First-principles data

With r2SCAN+rVV10, we obtain for rhombohedral SnAl₂NaP₃ (No. 160) an E_form of -0.57 eV atom⁻¹.
Calculations on KTlBr4 (I4mm) with r2SCAN+rVV10 yield an E_form of -0.98 eV atom⁻¹.
Calculations on triclinic Zn₉O₉HF (No. 1) with HSE06+D3 yield an E_form of -1.55 eV atom⁻¹.
Calculations on orthorhombic Ca₃Si₄B₁₂ (No. 65) with r2SCAN yield an E_form of -0.36 eV atom⁻¹.
Calculations on Pd3B2 (R-3c) with r2SCAN yield an E_form of -0.15 eV atom⁻¹.
With r2SCAN+rVV10, we obtain for tetragonal Al₃Li₃Sb₄ (No. 111) an E_form of -0.35 eV atom⁻¹.
Calculations on monoclinic Th₂NiS₄ (No. 4) with r2SCANh yield an E_form of -1.95 eV atom⁻¹.
Calculations on Cs5Y4O8 (R-3m) with r2SCAN+rVV10 yield an E_form of -2.64 eV atom⁻¹.
With r2SCAN+rVV10, we obtain for tetragonal Ca₄Be₃SeO₄F₁₂ (No. 81) an E_form of -3.42 eV atom⁻¹.
Calculations on chalcopyrite GaCuTe₂ with r2SCAN yield an E_form of -0.35 eV atom⁻¹. In the lab, it shows a formation enthalpy of -168.2 kJ/mol.
With r2SCAN, we obtain for orthorhombic SnAl₂O₄ (No. 40) an E_form of -2.70 eV atom⁻¹.
With r2SCAN+rVV10, we obtain for MgHgTe2 (I-42d) an E_form of -0.58 eV atom⁻¹.